Calculated properties

tetragonal intermetallic Ti₃CuPt₂ (space group #123) | r²SCAN+SOC | volume 14.9 Å³/atom